Simulation summary

BaSi<sub>6</sub>N<sub>8</sub> [Imm2], interstitial H atom, Δμ at the growth limit of lowest defect ΔH<sub>f</sub> / r2SCAN with HSE06 band edges (remark: further charges may be stable) / formation energy with Fermi level at valence band top (charge +1) -1.46 eV / formation energy with Fermi level at valence band top (charge -1) 4.63 eV
rocksalt strontium selenide, vacancy on the Se sublattice, Δμ at the growth limit of lowest defect ΔH<sub>f</sub> / r2SCAN+rVV10 with HSE06 band edges (remark: further charges may be stable) / formation energy with Fermi level at valence band top (charge +2) -3.30 eV / formation energy with Fermi level at valence band top (charge +1) -2.06 eV / formation energy with Fermi level at valence band top (charge 0) 0.45 eV